Within r²SCAN, orthorhombic Y6Cu8P8O3 in C222 is found to have a resistivity times mean free path along worst axis of 133 ×10⁻¹⁶ Ω m².
tetragonal Ba2In3Ga5 in P-4m2 was studied in r²SCAN, where its resistivity times mean free path along worst axis equals 49.2 ×10⁻¹⁶ Ω m².
Within r²SCAN, rhombohedral PbBi6O12 in R-3 is found to have a resistivity times mean free path along worst axis of 67.4 ×10⁻¹⁶ Ω m² and a spin polarisation of current of -85 %.
Within r2SCAN+rVV10, monoclinic Na2AuSb2 in C2/m is found to have a resistivity times mean free path along worst axis of 52.4 ×10⁻¹⁶ Ω m².
Within r²SCAN, rhombohedral Hf2Ni3Sn2 in R3m is found to have a resistivity times mean free path along worst axis of 26.5 ×10⁻¹⁶ Ω m².
orthorhombic La3Ag3Ga8 in Immm was studied in r²SCAN, where its resistivity times mean free path along worst axis equals 54.5 ×10⁻¹⁶ Ω m².
Within r²SCAN, MgCu14Ga in Amm2 is found to have a resistivity times mean free path along worst axis of 9.94 ×10⁻¹⁶ Ω m².
orthorhombic PdZn2Al6 in Immm was studied in r²SCAN, where its resistivity times mean free path along worst axis equals 17.4 ×10⁻¹⁶ Ω m².
Within r²SCAN, monoclinic Ca2Sc3Sn4 in P2_1/c is found to have a resistivity times mean free path along worst axis of 172 ×10⁻¹⁶ Ω m² and a spin polarisation of current of 79 %.
Within r²SCAN, tetragonal Mg3In6Ga2 in I4/mmm is found to have a resistivity times mean free path along worst axis of 31.6 ×10⁻¹⁶ Ω m².
Within r²SCAN, hexagonal Hf6PtSb2 in P-62m is found to have a resistivity times mean free path along worst axis of 92.9 ×10⁻¹⁶ Ω m².
Within r²SCAN, tetragonal Zr5Au4Al in P4/mmm is found to have a resistivity times mean free path along worst axis of 21.6 ×10⁻¹⁶ Ω m².
Within r²SCAN, Au3GaBi2 in Imm2 is found to have a resistivity times mean free path along worst axis of 14.2 ×10⁻¹⁶ Ω m².
Y6Al3S14 in P3 was studied in r²SCAN, where its resistivity times mean free path along worst axis equals 596 ×10⁻¹⁶ Ω m² and its spin polarisation of current equals -82 %.
Within r²SCAN, orthorhombic PdCu2Zn2 in Immm is found to have a resistivity times mean free path along worst axis of 9.80 ×10⁻¹⁶ Ω m².
Within r²SCAN, trigonal Sc3PdCu8 in P3m1 is found to have a resistivity times mean free path along worst axis of 24.4 ×10⁻¹⁶ Ω m².
Within r²SCAN, rhombohedral Sc4PtCu2Zn in R-3m is found to have a resistivity times mean free path along worst axis of 14.4 ×10⁻¹⁶ Ω m².
Within r²SCAN, Zr2TiNiPd3As4 in Pm is found to have a resistivity times mean free path along worst axis of 180 ×10⁻¹⁶ Ω m².
Y3Pt in Pnma was studied in r²SCAN, where its resistivity times mean free path along worst axis equals 36.1 ×10⁻¹⁶ Ω m² and its spin polarisation of current equals -2 %.
Y4CPS2 in P2/m was studied in r²SCAN, where its resistivity times mean free path along worst axis equals 27.2 ×10⁻¹⁶ Ω m².
monoclinic Ca5Mg6 in C2/m was studied in r²SCAN, where its resistivity times mean free path along worst axis equals 21.0 ×10⁻¹⁶ Ω m².
Within r²SCAN, monoclinic Pt2Sb in C2/m is found to have a resistivity times mean free path along worst axis of 20.3 ×10⁻¹⁶ Ω m².
Within r²SCAN, SrRh2GaGe in P4/nmm is found to have a resistivity times mean free path along worst axis of 23.1 ×10⁻¹⁶ Ω m².
tetragonal TiNi7Sb2As2 in I4/mmm was studied in r²SCAN, where its resistivity times mean free path along worst axis equals 99.3 ×10⁻¹⁶ Ω m².